Simulation summary

Compound  Method  Remark  Formation enthalpy [eV/atom]
TlSe-type InGaTe2  vdW-DF-cx  doubtful: it includes the strain energy of another functional's geometry  -0.3